Task: estimate the AM05 result for Cu₄CaSrO₄ (I-4m2).
Answer: directionally averaged hole effective mass (harmonic mean) 0.671 mₑ

Q: What does mBJ give for Zn₅Cd₃O₈ (Pm)?
A: The directionally averaged hole effective mass (harmonic mean) is 1.071 mₑ.

Task: estimate the mTASK result for Ce₂S₃O (Pn-3m).
Answer: directionally averaged hole effective mass (harmonic mean) 0.896 mₑ

Task: estimate the rVV10 result for a two-dimensional crystal of VMgI₄ (P2/m) (1L).
Answer: directionally averaged hole effective mass (harmonic mean) 2.731 mₑ and maximum local spin moment 2.745 Bohr magnetons

Q: What does GAM give for CdPb₄Te₂Se₃ (Cm)?
A: The directionally averaged hole effective mass (harmonic mean) is 0.214 mₑ.

Q: What does r²SCAN give for CaSiN₂ (I-42d)?
A: The directionally averaged hole effective mass (harmonic mean) is 1.318 mₑ.

Task: estimate the r²SCAN-L result for CsRbInBiI6 (F-43m).
Answer: directionally averaged hole effective mass (harmonic mean) 0.063 mₑ

Q: What does TASK give for HgCd₄SeTe₄ (I-4)?
A: The directionally averaged hole effective mass (harmonic mean) is 0.240 mₑ.

Q: What does rev-vdW-DF2 give for a two-dimensional crystal of ZnYPS (R-3m) (number of layers: 2) (remark: doubtful: the cell isn't fully relaxed)?
A: The directionally averaged hole effective mass (harmonic mean) is 0.215 mₑ.

Task: estimate the r²SCAN+D3(BJ) result for HfP₂O₆ClF (P3m1) (remark: doubtful).
Answer: directionally averaged hole effective mass (harmonic mean) 2.682 mₑ

Task: estimate the r²SCAN result for CdKRbO₂ (I4mm).
Answer: directionally averaged hole effective mass (harmonic mean) 2.116 mₑ

Q: What does TASK give for AgNa₂Cl₃ (I4/mmm)?
A: The directionally averaged hole effective mass (harmonic mean) is 0.820 mₑ.

Q: What does GGA-PBEsol give for TlK₂PO₄ (Imm2) (remark: doubtful)?
A: The directionally averaged hole effective mass (harmonic mean) is 1.310 mₑ.

Task: estimate the rev-vdW-DF2 result for Pb₃O₄ (P2₁/c) (remark: doubtful).
Answer: directionally averaged hole effective mass (harmonic mean) 2.850 mₑ

Task: estimate the GGA-PBEsol result for Sn₅MgTe₆ (C2/m) (remark: doubtful: the gap is so narrow that the bands may be inverted).
Answer: directionally averaged hole effective mass (harmonic mean) 0.142 mₑ

Task: estimate the r²SCAN+SOC result for TlThTe₂Br (P2₁/m).
Answer: directionally averaged hole effective mass (harmonic mean) 0.690 mₑ